We ran PBEsol on an atomically thin sheet of Br1 Ca1 O1 [C2/m] (1 ML) and found that its conduction band minimum below the vacuum level is 4.4 eV.

We ran GAM on F6 Mg2 Sr1(11-20) [P-31m] (10.5 Å thin film) and found that its conduction band minimum below the vacuum level is 2.2 eV.

We ran r2SCAN on Cl2 Fr4 O1(100) [I4/mmm] (14.5 Å thin film) and found that its conduction band minimum below the vacuum level is 1.4 eV.

We ran LDA on the (100) surface of KNa2P [Pmmn] (14.7 Å film) and found that its conduction band minimum below the vacuum level is 3.2 eV.

When a sheet of InSbS2Se [P21/m] (1 layer) is calculated with r2SCAN+D3(BJ)-ATM, the conduction band minimum below the vacuum level is 4.2 eV.

We ran optB88-vdW on an atomically thin sheet of Mn1 O8 Pt3 [R-3m] (1 ML) (remark: not the ground state) and found that its conduction band minimum below the vacuum level is 6.3 eV.

When As1 Cd1 P1 Sr2(110) [Cmc21] (12.6 Å thin film) is calculated with HISS+SOC, the conduction band minimum below the vacuum level is 1.9 eV.

When the (11-20) surface of anti-CdCl2-type Cs2O [R-3m] (8.3 Å film) is calculated with LDA, the conduction band minimum below the vacuum level is 1.7 eV. Measurements on Cs2O (R-3m) find an electron affinity of 0.6 eV.